Calculated properties

[PBE0-D3(BJ)] gaseous TeHCl: dipole moment = 1.75 D, HOMO energy = -6.65 eV, calculated HOMO-LUMO gap = 4.06 eV, zero-point energy = 19.1 kJ/mol, standard entropy at 298 K = 273 J/(mol K), harmonic wavenumber of the strongest infrared band = 2141 cm-1
[ωB97M-V without VV10//ωB97X-D3(BJ)] gaseous TiMeF, name: fluoro(methyl)titanium: dipole moment = 2.63 D
[ωB97M-V without VV10//ωB97X-D3(BJ)] gaseous CH2FCH2, name: 2-fluoroethyl radical: dipole moment = 1.92 D
[ωB97M-V without VV10//ωB97X-D3(BJ)] gaseous HfCl3(NH2), name: amidotrichlorohafnium: dipole moment = 2.59 D
[scalar-relativistic r²SCAN] Ar + K system (two neutral atoms in free space), lowest electronic state found, positive if the K end is positive: dipole moment (0.15 Å apart) = -0.21 D, dipole moment (0.2 Å apart) = -0.58 D, dipole moment (0.25 Å apart) = 0.32 D, dipole moment (0.3 Å apart) = 0.13 D, dipole moment (0.35 Å apart) = -0.48 D, dipole moment (0.4 Å apart) = 2.06 D
[ωB97M-V without VV10//ωB97X-D3(BJ)] gaseous PbOCl2, name: dichlorooxolead: dipole moment = 1.57 D
[scalar-relativistic r²SCAN] an isolated pair of neutral Ca and Ta atoms, lowest electronic state found, positive if the Ta end is positive: dipole moment (2.2 Å apart) = -2.96 D, dipole moment (2.4 Å apart) = -2.00 D
[ωB97M-V without VV10//ωB97X-D3(BJ)] gaseous Mo(dmae)2, name: bis(2-dimethylaminoethoxo)molybdenum (remark: a ground state's spin is unsure): dipole moment = 0.34 D
[ωB97M-V without VV10//ωB97X-D3(BJ)] gaseous SiMe2(iPr), name: isopropyldimethylsilicon: dipole moment = 0.61 D
[PBE0-D3(BJ)] gaseous In(iPr-amd)3, iPr-amd: N,N'-diisopropylacetamidinato: dipole moment = 0.11 D, HOMO energy = -5.37 eV, calculated HOMO-LUMO gap = 5.12 eV, zero-point energy = 1925.4 kJ/mol, standard entropy at 298 K = 981 J/(mol K), harmonic wavenumber of the strongest infrared band = 1598 cm-1
[rev-vdW-DF2] gaseous In(py)Br3, from the crystal with space group Pbca, 8 formula units per primitive cell: dipole moment = 8.64 D, lowest harmonic wavenumber = 10 cm-1, mean In-Br bond length = 2.501 Å, mean In-N bond length = 2.288 Å
[scalar-relativistic r²SCAN] Li + Nb system (two neutral atoms in free space), lowest electronic state found, positive if the Nb end is positive: dipole moment (1.4 Å apart) = 0.97 D, dipole moment (1.5 Å apart) = -2.63 D, dipole moment (1.6 Å apart) = -2.13 D, dipole moment (1.8 Å apart) = -1.64 D, dipole moment (2 Å apart) = -1.63 D, dipole moment (2.2 Å apart) = -1.92 D
[ωB97M-V without VV10//ωB97X-D3(BJ)] gaseous Sn(allyl)2, name: bis(allyl)tin: dipole moment = 0.62 D
[ωB97X-D3(BJ)] gaseous IrH(EtCp)(NH2): dipole moment = 2.34 D
[ωB97M-V without VV10//ωB97X-D3(BJ)] gaseous Co(MeCp)2, name: bis(methylcyclopentadienyl)cobalt: dipole moment = 0.48 D
[ωB97M-V without VV10//ωB97X-D3(BJ)] gaseous SnH2, name: tin dihydride: dipole moment = 0.69 D
[PBE0-D3(BJ)] gaseous Zr(OMe)4(NH3): dipole moment = 1.68 D, HOMO energy = -7.11 eV, calculated HOMO-LUMO gap = 6.71 eV, zero-point energy = 531.8 kJ/mol, standard entropy at 298 K = 598 J/(mol K), harmonic wavenumber of the strongest infrared band = 1190 cm-1
[scalar-relativistic r²SCAN] an isolated pair of neutral Kr and Cs atoms, lowest electronic state found, positive if the Cs end is positive: dipole moment (0.3 Å apart) = -3.42 D, dipole moment (0.35 Å apart) = -3.77 D, dipole moment (0.4 Å apart) = -2.80 D, dipole moment (0.45 Å apart) = 0.23 D, dipole moment (0.5 Å apart) = -0.40 D, dipole moment (0.6 Å apart) = -1.00 D
[ωB97M-V without VV10//ωB97X-D3(BJ)] gaseous BOI, name: iodooxoboron: dipole moment = 3.37 D
[ωB97M-V without VV10//ωB97X-D3(BJ)] gaseous AlMeBr, name: bromo(methyl)aluminium: dipole moment = 2.11 D
[PBE0-D3(BJ)] gaseous Ge(iPr)4: dipole moment = 0.00 D, HOMO energy = -7.03 eV, calculated HOMO-LUMO gap = 6.80 eV, zero-point energy = 985.5 kJ/mol, standard entropy at 298 K = 577 J/(mol K), harmonic wavenumber of the strongest infrared band = 3026 cm-1
[ωB97M-V without VV10//ωB97X-D3(BJ)] gaseous FeCl2(CO), name: carbonyldichloroiron: dipole moment = 3.09 D
[ωB97M-V without VV10//ωB97X-D3(BJ)] gaseous HfCl3I, name: trichloroiodohafnium: dipole moment = 0.35 D
[ωB97X-D3(BJ)] gaseous Hf(NH2)I3: dipole moment = 2.53 D
[ωB97M-V without VV10//ωB97X-D3(BJ)] gaseous SeMe(SMe), name: (methanethiolato)(methyl)selenium: dipole moment = 1.87 D
[scalar-relativistic r²SCAN] Zr + Pb system (two neutral atoms in free space), lowest electronic state found, positive if the Pb end is positive: dipole moment (2.4 Å apart) = -3.26 D, dipole moment (2.6 Å apart) = -2.30 D
[PBE0-D3(BJ)] gaseous AlEt3(NCMe), NCMe: acetonitrile: dipole moment = 7.40 D, HOMO energy = -6.06 eV, calculated HOMO-LUMO gap = 5.23 eV, zero-point energy = 630.8 kJ/mol, standard entropy at 298 K = 538 J/(mol K), harmonic wavenumber of the strongest infrared band = 3010 cm-1
[ωB97X-D3(BJ)] gaseous Si(CH2CHCH2)(CH3)3: dipole moment = 0.63 D
[scalar-relativistic r²SCAN] Be + Ag system (two neutral atoms in free space), lowest electronic state found, positive if the Ag end is positive: dipole moment (0.9 Å apart) = -0.25 D, dipole moment (1 Å apart) = 0.09 D, dipole moment (1.1 Å apart) = 0.26 D, dipole moment (1.2 Å apart) = 0.36 D, dipole moment (1.3 Å apart) = 0.44 D, dipole moment (1.4 Å apart) = 0.52 D
[ωB97X-D3(BJ)] gaseous Al(N(CH3)2)2(CH3O): dipole moment = 1.06 D
[scalar-relativistic r²SCAN] Cl + Tl system (two neutral atoms in free space), lowest electronic state found, positive if the Tl end is positive: dipole moment (1.3 Å apart) = -1.49 D, dipole moment (1.4 Å apart) = -1.71 D, dipole moment (1.5 Å apart) = -1.70 D, dipole moment (1.6 Å apart) = -1.47 D, dipole moment (1.8 Å apart) = -0.54 D, dipole moment (2 Å apart) = 0.77 D
[PBE0-D3(BJ)] gaseous Ti(MeCp)(NMe2)3: dipole moment = 0.33 D, HOMO energy = -5.58 eV, calculated HOMO-LUMO gap = 4.88 eV, zero-point energy = 939.7 kJ/mol, standard entropy at 298 K = 618 J/(mol K), harmonic wavenumber of the strongest infrared band = 2961 cm-1